## vacancy-ordered double perovskite Cs2SnCl6 in Fm-3m
DFT-PBEsol results
computed smallest direct gap: 2.600 eV
experiment: band gap 3.9 eV (vacancy-ordered double perovskite)

## SrZrIrAl in F-43m
DFT-PBEsol results
mean electron effective mass: 0.23 m_e

## Y2ScBiS6 in C2/m
WC results
remark: doubtful: it includes the strain energy of another functional's geometry
formation energy: -1.67 eV/atom

## TiTa2Se4 in C2/m
DFT-r2SCAN results
density of states within about 0.2 eV of the Fermi level: 0.493 states/eV per atom
spin polarisation near the Fermi level: 42.50 %
largest spin moment on one atom: 1.097 μB

## C6H12N2Te4 in P-1
r²SCAN+rVV10 results
onset of strong absorption (10 per μm): 1.891 eV
reflectance at 589 nm: 25.65 %
refractive index at 589 nm: 2.914
extinction coefficient at 589 nm: 0.598
refractive index at 193 nm: 1.682
extinction coefficient at 193 nm: 1.422

## PtGe4 in P3_121
WC results
density of states within about 0.4 eV of the Fermi level: 0.270 states/eV per atom

## hexagonal La2O2S, under biaxial strain of +4.5% in the (0001) plane
MACE-MPA-0 (machine-learned potential) results
lowest optical phonon at the zone centre (negative if imaginary): 81.94 cm⁻¹

## Ti3IrCo2 in P-3m1
DFT-PBEsol results
net magnetic moment: 0.39 μB/atom

## NbGeW2Si2 in Amm2
PET-OMAD-S (machine-learned potential) results
remark: without LO-TO splitting
highest zone-center phonon frequency: 408 cm-1

## BaSrRhPb in R3m
DFT (LDA) results
density of states within about 0.2 eV of the Fermi level: 0.971 states/eV per atom

## K2CuAuI6 in I4/mmm
DFT-HSE06 results
computed smallest direct gap: 1.106 eV
median energy of the optical transitions: 1.860 eV

## WCo5 in Amm2, lattice fixed to that of WIr5
DFT-r2SCAN results
density of states within about 0.2 eV of the Fermi level: 0.881 states/eV per atom
spin polarisation near the Fermi level: -46.02 %
largest spin moment on one atom: 2.126 μB